When Sn2GaFe3 (space group No. 191) is calculated with PBEsol (remark: not the ground state; doubtful: the k-mesh, or the interpolation on it, may be too coarse), the magnetocrystalline anisotropy energy (MAE, easy axis positive) is 0.126 meV per atom and the magnetocrystalline anisotropy constant K (K > 0 for an easy axis) is 1.238 MJ/m³.
When FePt3 (space group I4/mmm) (+1.5% biaxial strain in the (001) plane, other dimensions held) is calculated with PBEsol (remark: doubtful), the magnetocrystalline anisotropy energy (MAE, easy axis positive) is -0.194 meV per atom, the magnetocrystalline anisotropy constant K (K > 0 for an easy axis) is -2.110 MJ/m³ and the orbital moment of the most magnetic element is 0.092 μB. Experiment gives FePt3 (chemically disordered, Fm-3m) a magnetic anisotropy constant of 0.006 MJ/m³ (film, uniaxial Ku, disordered by ion irradiation).
When Co2BaGe (space group No. 194) is calculated with LDA (remark: doubtful), the magnetocrystalline anisotropy energy (MAE, easy axis positive) is -0.063 meV per atom, the magnetocrystalline anisotropy constant K (K > 0 for an easy axis) is -0.519 MJ/m³ and the orbital moment of the most magnetic element is 0.023 μB.
When Ni5CrP (space group No. 123) is calculated with PBEsol (remark: doubtful), the magnetocrystalline anisotropy energy (MAE, easy axis positive) is 0.036 meV per atom and the magnetocrystalline anisotropy constant K (K > 0 for an easy axis) is 0.519 MJ/m³.
We ran rVV10 on AlTlIr4Mn2 (space group No. 123) (remark: not the ground state; doubtful) and found that its magnetocrystalline anisotropy energy (MAE, easy axis positive) is 0.251 meV per atom and its magnetocrystalline anisotropy constant K (K > 0 for an easy axis) is 2.635 MJ/m³.
We ran PBEsol on Ni2PtIr3 (space group No. 156) (remark: doubtful) and found that its magnetocrystalline anisotropy energy (MAE, easy axis positive) is 0.032 meV per atom and its magnetocrystalline anisotropy constant K (K > 0 for an easy axis) is 0.382 MJ/m³.
When Fe2CrCSn (space group No. 123) (biaxially strained by +2% in the (001) plane, cell otherwise fixed) is calculated with PBEsol (remark: doubtful), the magnetocrystalline anisotropy energy (MAE, easy axis positive) is 0.016 meV per atom and the magnetocrystalline anisotropy constant K (K > 0 for an easy axis) is 0.212 MJ/m³.
We ran PBEsol on Fe3Co2 (space group P-3m1) (remark: doubtful) and found that its magnetocrystalline anisotropy energy (MAE, easy axis positive) is -0.043 meV per atom.
When MnTeS2 (space group R-3m) (-2% biaxial strain in the (0001) plane) is calculated with LDA (remark: doubtful), the magnetocrystalline anisotropy energy (MAE, easy axis positive) is -0.161 meV per atom.
We ran PBEsol on CoMn2Ge (space group No. 123) (ε_biax = +3% in the (001) plane) (remark: doubtful) and found that its magnetocrystalline anisotropy energy (MAE, easy axis positive) is 0.111 meV per atom and its magnetocrystalline anisotropy constant K (K > 0 for an easy axis) is 1.496 MJ/m³.
We ran LDA on Mn2PtPdNi2 (space group P4/mmm) (at 2 GPa) (remark: doubtful) and found that its magnetocrystalline anisotropy energy (MAE, easy axis positive) is 0.346 meV per atom and its magnetocrystalline anisotropy constant K (K > 0 for an easy axis) is 4.534 MJ/m³.
We ran PBEsol on Au5Co (space group No. 123) (biaxially strained by +1.5% in the (001) plane, cell otherwise fixed) (remark: doubtful) and found that its magnetocrystalline anisotropy energy (MAE, easy axis positive) is 0.036 meV per atom.
We ran PBEsol on Ir3Co4Rh (space group P4mm) (remark: doubtful: differences from other cells or methods may come from unequal k-meshes, smearings or other settings) and found that its magnetocrystalline anisotropy energy (MAE, easy axis positive) is -0.264 meV per atom and its magnetocrystalline anisotropy constant K (K > 0 for an easy axis) is -3.471 MJ/m³.
We ran PBEsol on PbFe (space group No. 191) (remark: doubtful) and found that its magnetocrystalline anisotropy energy (MAE, easy axis positive) is -0.958 meV per atom, its magnetocrystalline anisotropy constant K (K > 0 for an easy axis) is -8.032 MJ/m³ and its orbital moment of the most magnetic element is 0.087 μB.
We ran LDA on FeCaSb2 (space group No. 129) (remark: doubtful) and found that its magnetocrystalline anisotropy energy (MAE, easy axis positive) is -0.072 meV per atom.
We ran PBEsol on Pt7Fe2 (space group No. 162) (+1.5% axial strain in the [0001] direction) (remark: doubtful) and found that its magnetocrystalline anisotropy energy (MAE, easy axis positive) is -0.479 meV per atom and its magnetocrystalline anisotropy constant K (K > 0 for an easy axis) is -5.290 MJ/m³.
We ran PBEsol on HfCoPdIn (space group P4/nmm) and found that its magnetocrystalline anisotropy energy (MAE, easy axis positive) is 0.030 meV per atom, its magnetocrystalline anisotropy constant K (K > 0 for an easy axis) is 0.299 MJ/m³, its orbital moment of the most magnetic element is 0.059 μB and its energy relative to the F-43m ordering is -57.71 meV per atom.
We ran PBEsol on BaCo2Si (space group P63/mmc) (-2.4% biaxial strain in the (0001) plane) (remark: doubtful) and found that its magnetocrystalline anisotropy energy (MAE, easy axis positive) is -0.019 meV per atom.
We ran PBEsol on PtCo (space group No. 164) (biaxially strained by +1% in the (0001) plane, cell otherwise fixed) (remark: doubtful) and found that its magnetocrystalline anisotropy energy (MAE, easy axis positive) is 0.018 meV per atom and its magnetocrystalline anisotropy constant K (K > 0 for an easy axis) is 0.212 MJ/m³. When unstrained PtCo (phase not stated) is measured, the magnetic anisotropy constant is 4.9 MJ/m³ (K1).
When FePt6Zn (space group P4/mmm) is calculated with PBEsol (remark: doubtful), the magnetocrystalline anisotropy energy (MAE, easy axis positive) is 0.021 meV per atom and the magnetocrystalline anisotropy constant K (K > 0 for an easy axis) is 0.236 MJ/m³.
When Pt7Co (space group No. 225) (ε_biax = -2% in the (001) plane) is calculated with LDA (remark: doubtful), the magnetocrystalline anisotropy energy (MAE, easy axis positive) is 0.004 meV per atom and the magnetocrystalline anisotropy constant K (K > 0 for an easy axis) is 0.046 MJ/m³.
We ran PBEsol on Al2Pt4MnCr (space group No. 123) (remark: not the ground state; doubtful) and found that its magnetocrystalline anisotropy energy (MAE, easy axis positive) is -0.151 meV per atom and its magnetocrystalline anisotropy constant K (K > 0 for an easy axis) is -1.709 MJ/m³.
When Cu2Ag2Co (space group No. 139) (ε_biax = +1% in the (001) plane) is calculated with LDA (remark: doubtful), the magnetocrystalline anisotropy energy (MAE, easy axis positive) is 0.050 meV per atom and the magnetocrystalline anisotropy constant K (K > 0 for an easy axis) is 0.619 MJ/m³.
When MnTe2 (space group No. 64) (ε_biax = +1.6% in the (001) plane) is calculated with rev-vdW-DF2 (remark: doubtful), the magnetocrystalline anisotropy energy (MAE, easy axis positive) is 0.836 meV per atom and the magnetocrystalline anisotropy constant K (K > 0 for an easy axis) is 5.163 MJ/m³.
We ran PBEsol on Pt5Cr (space group No. 65) (remark: doubtful) and found that its magnetocrystalline anisotropy energy (MAE, easy axis positive) is -0.022 meV per atom and its magnetocrystalline anisotropy constant K (K > 0 for an easy axis) is -0.242 MJ/m³.
We ran PBEsol on WCo3 (space group P-6m2) (remark: doubtful) and found that its magnetocrystalline anisotropy energy (MAE, easy axis positive) is 0.405 meV per atom and its magnetocrystalline anisotropy constant K (K > 0 for an easy axis) is 5.437 MJ/m³.
When Fe4IrMnSi2 (space group P-4m2) is calculated with LDA (remark: doubtful), the magnetocrystalline anisotropy energy (MAE, easy axis positive) is -0.076 meV per atom and the magnetocrystalline anisotropy constant K (K > 0 for an easy axis) is -1.116 MJ/m³.
We ran LDA on Ni2Pd (space group No. 164) (remark: doubtful) and found that its magnetocrystalline anisotropy energy (MAE, easy axis positive) is 0.097 meV per atom and its magnetocrystalline anisotropy constant K (K > 0 for an easy axis) is 1.298 MJ/m³.
When MnPb2 (space group I4/mcm) is calculated with PBEsol (remark: not the ground state; doubtful), the magnetocrystalline anisotropy energy (MAE, easy axis positive) is 0.714 meV per atom and the magnetocrystalline anisotropy constant K (K > 0 for an easy axis) is 5.109 MJ/m³.
When TlFe3Ge2 (space group No. 191) is calculated with PBEsol (remark: not the ground state; doubtful), the magnetocrystalline anisotropy energy (MAE, easy axis positive) is -0.179 meV per atom and the orbital moment of the most magnetic element is 0.048 μB.
We ran PBEsol on Ni5Ir (space group No. 189) (biaxially strained by +1.5% in the (0001) plane, cell otherwise fixed) (remark: doubtful) and found that its magnetocrystalline anisotropy energy (MAE, easy axis positive) is 0.140 meV per atom, its magnetocrystalline anisotropy constant K (K > 0 for an easy axis) is 1.960 MJ/m³ and its orbital moment of the most magnetic element is 0.026 μB.
When AgCo (space group No. 166) (ε_biax = -0.8% in the (0001) plane) is calculated with LDA (remark: doubtful: differences from other cells or methods may come from unequal k-meshes, smearings or other settings), the magnetocrystalline anisotropy energy (MAE, easy axis positive) is -0.097 meV per atom and the magnetocrystalline anisotropy constant K (K > 0 for an easy axis) is -1.189 MJ/m³.